First-principles data

When a Si_Sb center in AlIn2As2Sb (P3m1, trigonal) (under -1.6% of biaxial strain in the (0001) plane (on the ordered crystal's own axes), 1 in 4) is calculated with GGA-PBEsol, the lattice parameter along the a axis is 4.240 angstrom, the c lattice constant is 10.62 angstrom, the average distance from the dopant site to its 4 nearest neighbors is 2.551 angstrom and the volumetric strain based on volume per atom is -0.685 %.
When AlGaAsSb (P3m1, trigonal) is calculated with r²SCAN, the lattice parameter along the a axis is 4.163 angstrom, the c lattice constant is 6.881 angstrom, the calculated density is 4.718 g/cm^3, the ⟨d_NN⟩ is 2.514 angstrom and the average distance d_avg from Sb to the 4 nearest atoms is 2.618 angstrom.
We ran PBE+D3(BJ) on a Re_W center (site 3 of 3) in MoW3SSe7 (P3m1, trigonal) (1 in 9) and found that its lattice parameter along the a axis is 3.254 angstrom, its c lattice constant is 25.34 angstrom, its average distance from the dopant site to its 6 nearest neighbors is 2.524 angstrom and its volumetric strain based on volume per atom is -0.747 %.
When an Al_Ga center in ordered In0.75Ga0.25N (Pm, monoclinic) (1 in 4) is calculated with GGA-PBEsol, the lattice parameter along the a axis is 5.568 angstrom, the b-axis length is 3.428 angstrom, the c lattice constant is 5.971 angstrom, the average distance from the dopant site to its 4 nearest neighbors is 1.939 angstrom and the volumetric strain based on volume per atom is -0.529 %.
When WGeSi (I4mm) is calculated with GGA-PBEsol, the lattice parameter along the a axis is 3.257 angstrom, the c lattice constant is 8.013 angstrom, the calculated density is 11.12 g/cm^3, the ⟨d_NN⟩ is 2.628 angstrom and the minimum interatomic distance is 2.626 angstrom.
We ran GGA-PBEsol on ordered Mg0.125Zn0.875O (P3m1, trigonal) and found that its lattice parameter along the a axis is 3.238 angstrom and its c lattice constant is 20.78 angstrom.
When Cd substituting for In in InGa2AlAs4 (P-4m2) (1 in 4) is calculated with r²SCAN, the lattice parameter along the a axis is 4.056 angstrom, the c lattice constant is 11.71 angstrom, the average distance from the dopant site to its 4 nearest neighbors is 2.614 angstrom and the volumetric strain based on volume per atom is -0.216 %.
We ran GGA-PBE on SnSi2Ge3 (Cm, monoclinic) (under +2.4% of biaxial strain in the (001) plane) and found that its lattice parameter along the a axis is 7.082 angstrom, its b-axis length is 12.58 angstrom and its c lattice constant is 4.194 angstrom.
When TaMoO4 (tantalum molybdenum oxide) (P-6m2, hexagonal) is calculated with rev-vdW-DF2, the lattice parameter along the a axis is 2.896 angstrom and the c lattice constant is 9.867 angstrom.
We ran r²SCAN on Zr3Sn3N8 (R-3m) and found that its lattice parameter along the a axis is 6.423 angstrom and its c lattice constant is 15.86 angstrom.
We ran GGA-PBE on a Ge_Sb center in lithium zinc antimonide (LiZnSb) (Pmmn, orthorhombic) (under +0.5% of biaxial strain in the (100) plane, 12.5% Ge) and found that its lattice parameter along the a axis is 4.232 angstrom, its b-axis length is 4.329 angstrom, its c lattice constant is 6.815 angstrom, its average distance from the dopant site to its 9 nearest neighbors is 2.752 angstrom and its volumetric strain based on volume per atom is -1.917 %.
We ran GGA-PBEsol on 2H-silver cobaltite and found that its lattice parameter along the a axis is 2.843 angstrom and its c lattice constant is 12.22 angstrom.
We ran GGA-PBE on a Mg_Li center in LiSr2CoN2 (lithium strontium cobalt nitride) (P4_2/mnm, tetragonal) (1 in 4) and found that its lattice parameter along the a axis is 5.404 angstrom, its c lattice constant is 7.413 angstrom, its average distance from the dopant site to its 2 nearest neighbors is 2.034 angstrom and its volumetric strain based on volume per atom is 1.292 %.
We ran GGA-PBEsol on Ga2BAl3N6 (P31m, trigonal) and found that its lattice parameter along the a axis is 5.279 angstrom and its c lattice constant is 4.901 angstrom.
We ran GGA-PBE on SnGeSTe (Cm, monoclinic) and found that its lattice parameter along the a axis is 7.569 angstrom, its b-axis length is 4.174 angstrom, its c lattice constant is 7.187 angstrom, its calculated density is 5.397 g/cm^3, its ⟨d_NN⟩ is 2.676 angstrom and its angle β between the conventional lattice vectors a and c is 107.9 deg.
When SbNiO3 (R3, rhombohedral) is calculated with GGA-PBE, the lattice parameter along the a axis is 5.333 angstrom and the c lattice constant is 14.59 angstrom.
When an Ag_Hg center in Hg2ZnTe3 (mercury zinc telluride) (C2, monoclinic) (1 in 8) is calculated with r²SCAN, the lattice parameter along the a axis is 7.350 angstrom, the b-axis length is 4.770 angstrom, the c lattice constant is 10.26 angstrom, the average distance from the dopant site to its 2 nearest neighbors is 2.721 angstrom and the volumetric strain based on volume per atom is -3.098 %.
We ran LDA on Mg substituting for Ti in FeB-type TiSi (Pnma) (25% Mg) and found that its lattice parameter along the a axis is 6.732 angstrom, its b-axis length is 3.568 angstrom, its c lattice constant is 4.969 angstrom, its average distance from the dopant site to its 7 nearest neighbors is 2.679 angstrom and its volumetric strain based on volume per atom is 4.955 %.
We ran PBE+D3(BJ) on YScCl2 (yttrium scandium chloride) (P2/m, monoclinic) and found that its lattice parameter along the a axis is 6.074 angstrom, its b-axis length is 3.584 angstrom, its c lattice constant is 9.275 angstrom, its calculated density is 3.435 g/cm^3, its ⟨d_NN⟩ is 2.593 angstrom and its angle β between the conventional lattice vectors a and c is 101.3 deg.
We ran r²SCAN on a Bi_Si center (site 2 of 2) in dipalladium silicide (Pd2Si) (P31m, trigonal) (1 in 9) and found that its lattice parameter along the a axis is 6.590 angstrom, its c lattice constant is 3.544 angstrom, its average distance from the dopant site to its 9 nearest neighbors is 2.679 angstrom and its volumetric strain based on volume per atom is 4.654 %.
We ran r²SCAN on MoHfN2O2 (C2/m, monoclinic) and found that its lattice parameter along the a axis is 12.95 angstrom, its b-axis length is 3.915 angstrom, its c lattice constant is 6.835 angstrom, its calculated density is 6.703 g/cm^3, its ⟨d_NN⟩ is 1.910 angstrom and its angle β between the conventional lattice vectors a and c is 107.0 deg.
When NaCl-type stannous telluride is calculated with r²SCAN, the lattice parameter along the a axis is 6.376 angstrom, the calculated density is 6.312 g/cm^3, the ⟨d_NN⟩ is 3.188 angstrom and the minimum interatomic distance is 3.188 angstrom. As measured, it has a = 6.28 Å (cubic) and a density of 6.478 g/cm³.
When a Ge_Al center (4-fold site) in theta-aluminum(III) oxide (12.5% Ge) is calculated with GGA-PBE, the lattice parameter along the a axis is 12.03 angstrom, the b-axis length is 2.949 angstrom, the c lattice constant is 5.846 angstrom, the average distance from the dopant site to its 4 nearest neighbors is 1.913 angstrom and the volumetric strain based on volume per atom is 3.608 %.
We ran GGA-PBE on a Ge_Ga center (site 3 of 3) in InGa3Al2N6 (indium gallium aluminum nitride) (Cm, monoclinic) (11.1% Ge) and found that its lattice parameter along the a axis is 12.03 angstrom, its b-axis length is 3.243 angstrom, its c lattice constant is 7.732 angstrom, its average distance from the dopant site to its 4 nearest neighbors is 1.927 angstrom and its volumetric strain based on volume per atom is 0.845 %.
We ran PBE+D3(BJ) on Sn2SSeTe2 (P3m1, trigonal) and found that its lattice parameter along the a axis is 3.913 angstrom and its c lattice constant is 12.35 angstrom.
When Ba4BiSb (barium bismuth antimonide) (I4mm, tetragonal) is calculated with GGA-PBE, the lattice parameter along the a axis is 5.331 angstrom, the c lattice constant is 19.17 angstrom, the calculated density is 5.363 g/cm^3, the ⟨d_NN⟩ is 3.603 angstrom and the minimum interatomic distance is 3.560 angstrom.
We ran GGA-PBEsol on a Ca_Y center in yttrium orthoniobate (YNbO4) (P2/c, monoclinic) (1 in 4) and found that its lattice parameter along the a axis is 5.087 angstrom, its b-axis length is 5.416 angstrom, its c lattice constant is 5.303 angstrom, its average distance from the dopant site to its 8 nearest neighbors is 2.410 angstrom and its volumetric strain based on volume per atom is 0.904 %.
We ran rVV10 on GeCr2SiSe6 (R3, rhombohedral) and found that its lattice parameter along the a axis is 6.384 angstrom, its c lattice constant is 19.46 angstrom, its calculated density is 4.921 g/cm^3, its ⟨d_NN⟩ is 2.412 angstrom and its average layer-to-layer distance is 6.488 angstrom.
When a substitutional vanadium impurity at the niobium site in TaNbC (tantalum niobium carbide) (P3m1, trigonal) (16.7% V) is calculated with GGA-PBEsol, the lattice parameter along the a axis is 3.085 angstrom, the c lattice constant is 4.905 angstrom, the average distance from the dopant site to its 3 nearest neighbors is 2.076 angstrom and the volumetric strain based on volume per atom is -1.752 %.
We ran GGA-PBE on a Pt_Rh center in Ca-Rh compound CaRh2 (Fd-3m, cubic) (1 in 16) and found that its lattice parameter along the a axis is 7.571 angstrom, its average distance from the dopant site to its 6 nearest neighbors is 2.701 angstrom and its volumetric strain based on volume per atom is 0.322 %.
We ran GGA-PBEsol on a Ga_Ge center in GeSi5 (C2/m, monoclinic) (1 in 6) and found that its lattice parameter along the a axis is 6.673 angstrom, its c lattice constant is 6.395 angstrom and its volumetric strain based on volume per atom is 0.022 %.
When GaIn2AsSb2 (P3m1, trigonal) is calculated with r²SCAN, the lattice parameter along the a axis is 4.436 angstrom and the c lattice constant is 10.88 angstrom.